Simulation summary

We ran r2SCAN+rVV10 on rescaled PBEsol geometries on the B step (close-packed, with a triangular microfacet) on the Ti-ended (111) surface of cubic titanium nitride (TiN) (Fm-3m) (1 ML high, unreconstructed) (remark: this method missed its lab check; run without spin, though a magnetic state lies lower; the unreconstructed terrace may be unstable against steps) and found that its step formation energy per length (extrapolated to an isolated step from terraces 6.0 to 13.8 Å wide) is -224.8 meV/Å.